AlCl2 adsorbed on Al/Co-terminated CoAl(110)
functional: optB88-vdW//rev-vdW-DF2
remark: the same calculation in rev-vdW-DF2 missed its lab check
E_f [reference phases: Al(s), HCl(g), H2(g)]: -4.00 eV

Ta(CH3) adsorbate on Al3Ta(110), Al-terminated
functional: rev-vdW-DF2
remark: this method missed its lab check
E_f [reference phases: Ta(s), CH4(g), H2(g)]: 2.06 eV

low-density amorphous InGaZnO4 (5.24 g/cm³) with one O atom replaced by F, at an O site originally bonded to Ga at 1.82 Å, Ga at 1.89 Å, Zn at 2.03 Å, Fermi level at the conduction band minimum, against ½F2 and ½O2
functional: r2SCAN
remark: a learned potential made the glass; not checked against measurements; one site in one model; includes a lasting rearrangement of the glass
formation energy in charge state -1: 0.57 eV

cyclo-CCCH2CH2CHCHCH2CH adsorbed on Ru(0001)
functional: RPBE//rev-vdW-DF2
remark: the same calculation in rev-vdW-DF2 missed its lab check
E_form using CH4 gas and H2 gas as references: 9.57 eV

SiI2OCH3 adsorbate on TaSi2(10-12), Si-terminated
functional: RPBE//rev-vdW-DF2
remark: the same calculation in rev-vdW-DF2 missed its lab check
ΔE_form against gas-phase CH4, H2O, SiH4, HI and H2: -0.88 eV

OH adsorbed on Mo(110) precovered with 6.2 Br per nm², 1.12 nm² cell
functional: RPBE//rev-vdW-DF2
remark: the same calculation in rev-vdW-DF2 missed its lab check on clean surfaces
E_form using H2O gas and H2 gas as references: -0.64 eV
change in adsorption energy relative to the clean surface (positive = weaker binding): 0.24 eV

CH3NCH on the Al/Sc-terminated (111) surface of Al3Sc
functional: rev-vdW-DF2
remark: this method missed its lab check
formation energy relative to CH4(g), NH3(g) and H2(g): 1.60 eV

silicon vacancy (V_Si) in the vicinity of the Si(001)-Si4O5N2 interface, 0.6 Å into the Si from interface 2, at a site bonded to 2 O + 2 Si, Fermi level at the VBM of Si, against Si
functional: HISS
remark: one site in one model; the defect moves or rebonds away from this site; includes a wider rearrangement of the stack; probably a metastable form; not checked against measurements
defect formation energy in charge state -1: 4.92 eV

SiH2Cl adsorbate on NiSi2(111), Si-terminated
functional: RPBE//rev-vdW-DF2
remark: the same calculation in rev-vdW-DF2 missed its lab check
formation energy relative to SiH4(g), HCl(g) and H2(g): -0.96 eV

HCOO adsorbed on Rh(111) precovered with 6.0 CO per nm², 1.01 nm² cell
functional: r2SCAN+rVV10//rev-vdW-DF2
remark: the same calculation in rev-vdW-DF2 missed its lab check on clean surfaces; the slab's lower magnetic state isn't used
formation energy relative to H2O(g), CH4(g) and H2(g): 1.13 eV
change in adsorption energy relative to the clean surface (positive = weaker binding): -0.04 eV

interstitial O in amorphous In-Ga oxide (In:Ga = 1:5), at a site where it rests at charge 0 as a peroxide ion, with O bonded to Ga at 1.97 Å, Ga at 2.01 Å, and O bonded to Ga at 1.95 Å, In at 2.23 Å, Fermi level at the conduction band minimum, against ½O2
functional: HISS
remark: a learned potential made the glass; not checked against measurements, and a related check on crystals missed; one site in one model
formation energy in charge state 0: 0.82 eV
formation energy in charge state -2: -2.12 eV

N_O defect in a-In-Ga-Zn-O with a cation ratio of In:Ga:Zn = 2:1:2, at an O site originally bonded to Ga at 1.80 Å, Zn at 1.96 Å, In at 2.10 Å, Fermi level at the conduction band minimum, against ½N2 and ½O2
functional: HSE06
remark: a learned potential made the glass; not checked against measurements, and a related check on crystals missed; a single hole may be bound too weakly; one site in one model
formation energy in charge state 0: 4.72 eV

Mo((CH3)3CNH)(NH) adsorbed on Mo/N-terminated β-Mo2N(001)
functional: optB88-vdW//rev-vdW-DF2
remark: the same calculation in rev-vdW-DF2 missed its lab check
formation energy (reference phases: Mo(s), CH4(g), NH3(g), H2(g)): 1.11 eV

HfI adsorbed on Si-terminated HfSi(210) (axes b < c < a)
functional: optB88-vdW//rev-vdW-DF2
remark: the same calculation in rev-vdW-DF2 missed its lab check
E_f [reference phases: Hf(s), HI(g), H2(g)]: -1.36 eV

SiH3SiH adsorbed on Si-terminated MnP-type RhSi(011) (axes b < a < c)
functional: RPBE//rev-vdW-DF2
remark: the same calculation in rev-vdW-DF2 missed its lab check; some starts fell apart, so it may be short-lived
E_form using SiH4 gas and H2 gas as references: -0.54 eV

an interstitial O2 molecule in amorphous Ga2O3, mean over sites beside voids, Fermi level at the conduction band minimum, against O2 gas
functional: r2SCAN
remark: a learned potential made the glass; not checked against measurements, and a related check on crystals missed; without dispersion
formation energy in charge state 0: 0.53 eV
formation energy in charge state -1: -0.14 eV
formation energy in charge state -2: -1.07 eV

Ta(NH2)Br adsorbed on the N-terminated (10-11) surface of ε-TaN
functional: optB88-vdW//rev-vdW-DF2
remark: the same calculation in rev-vdW-DF2 missed its lab check
formation energy (reference phases: Ta(s), HBr(g), NH3(g), H2(g)): -3.47 eV

ring-C5 adsorbed on Ir(211), ring-C5: a ring of bare carbon atoms
functional: optB88-vdW//rev-vdW-DF2
remark: the same calculation in rev-vdW-DF2 missed its lab check
E_form using CH4 gas and H2 gas as references: 9.23 eV

SiH3SiH2 adsorbed on Si-terminated CoSi2(111) precovered with 3.6 CO per nm², 1.12 nm² cell
functional: optB88-vdW//rev-vdW-DF2
remark: the same calculation in rev-vdW-DF2 missed its lab check on clean surfaces
E_form using SiH4 gas and H2 gas as references: -0.62 eV

interstitial oxygen in amorphous indium gallium zinc oxide (In:Ga:Zn = 1:3:2), at a site where it rests at charge 0 as a peroxide ion, with O bonded to Ga at 1.89 Å, In at 2.13 Å, and O bonded to Ga at 1.93 Å, In at 2.55 Å, Fermi level at the conduction band minimum, against ½O2
functional: HISS
remark: a learned potential made the glass; not checked against measurements, and a related check on crystals missed; a single hole may be bound too weakly; one site in one model
formation energy in charge state -1: 0.06 eV

Ti(cyclo[CCHCHCHCH])Cl3 adsorbed on Si-terminated C49-TiSi2(021) (axes a < c < b)
functional: rev-vdW-DF2
remark: this method missed its lab check
formation energy (reference phases: Ti(s), CH4(g), HCl(g), H2(g)): 0.26 eV

N_O defect in a-In-Ga-Zn-O with a cation ratio of In:Ga:Zn = 4:1:1, at an O site originally bonded to Ga at 2.00 Å, Zn at 2.07 Å, In at 2.27 Å, In at 2.30 Å, Fermi level at the conduction band minimum, against ½N2 and ½O2
functional: r2SCAN
remark: a learned potential made the glass; not checked against measurements, and a related check on crystals missed; a single hole may be bound too weakly; one site in one model; includes a lasting rearrangement of the glass
formation energy in charge state 0: 4.91 eV

F-for-O substitution in amorphous In-Ga oxide with 1 In to every 2 Ga, mean over sites, Fermi level at the conduction band minimum, against ½F2 and ½O2
functional: HSE06
remark: a learned potential made the glass; not checked against measurements; some sites trap no further electrons; some of its traps are shallow in r2SCAN, and may ionise in a larger cell
formation energy in charge state -1: 0.55 eV

atomic H adsorbed on Co/Si-terminated CoSi(100) precovered with 3.8 CO per nm², 1.56 nm² cell
functional: optB88-vdW//rev-vdW-DF2
remark: the same calculation in rev-vdW-DF2 missed its lab check on clean surfaces
energy of formation from H2(g): -0.18 eV

atomic H adsorbed on Al/Ni-terminated NiAl(110) precovered with 5.3 CH3 per nm², 0.94 nm² cell
functional: rev-vdW-DF2
remark: this method missed its lab check on clean surfaces
energy of formation from H2(g): -0.32 eV
change in adsorption energy relative to the clean surface (positive = weaker binding): -0.02 eV

atomic C adsorbed on Ni/Si-terminated NiSi(111) precovered with 7.8 Si per nm², 1.16 nm² cell
functional: rev-vdW-DF2
remark: this method missed its lab check on clean surfaces; the surface itself rearranges
E_form using CH4 gas and H2 gas as references: 1.51 eV
change in adsorption energy relative to the clean surface (positive = weaker binding): -0.46 eV

SiCl2OH* on Si-terminated t-WSi2(112)
functional: RPBE//rev-vdW-DF2
remark: the same calculation in rev-vdW-DF2 missed its lab check; some starts fell apart, so it may be short-lived
formation energy referenced to gas-phase H2O, SiH4, HCl and H2: -2.35 eV

Zn(acac) adsorbed on Co(0001), acac: acetylacetonate
functional: RPBE//rev-vdW-DF2
remark: the same calculation in rev-vdW-DF2 missed its lab check; some starts fell apart, so it may be short-lived
formation energy (reference phases: Zn(s), CH4(g), H2O(g), H2(g)): 5.55 eV

an interstitial N2 molecule in amorphous In-Ga-Zn oxide (In:Ga:Zn = 3:1:2), at a site beside a void where it rests at charge 0 as an N2 molecule, with N bonded to In at 2.56 Å, and N bonded to no metal, Fermi level at the conduction band minimum, against N2 gas
functional: HISS
remark: a learned potential made the glass; not checked against measurements; without dispersion; one site in one model
formation energy in charge state 0: 1.32 eV

V_O defect in the interface region of a-SiO2 on a-InGaZnO4, interface model 2, 1.3 Å into the amorphous InGaZnO4 from interface 2, at a site bonded to 2 In + 1 Zn, Fermi level at the VBM of amorphous InGaZnO4, against O2 molecules
functional: HSE06
remark: one site in one model; a lower structure may be missing; not checked against measurements
defect formation energy in charge state +2: -2.24 eV

N_O defect in a-In-Ga-Zn-O with a cation ratio of In:Ga:Zn = 1:4:1, at an O site originally bonded to Ga at 1.83 Å, Ga at 1.92 Å, Ga at 2.15 Å, Fermi level at the conduction band minimum, against ½N2 and ½O2
functional: HSE06 (relaxed in HSE06)
remark: a learned potential made the glass; not checked against measurements, and a related check on crystals missed; one site in one model; includes a lasting rearrangement of the glass
formation energy in charge state +1: 5.58 eV

H interstitial near the o-Hf0.5Zr0.5O2(100)/a-SiO2 interface, 2.7 Å into the amorphous SiO2 from interface 2, bonded to 1 O at charge +1, bonded to 1 Si + 1 Zr at charge -1, Fermi level at the VBM of orthorhombic Hf0.5Zr0.5O2, against H2 molecules
functional: r2SCAN
remark: one site in one model; not checked against measurements
defect formation energy in charge state +1: -3.43 eV
defect formation energy in charge state 0: 2.24 eV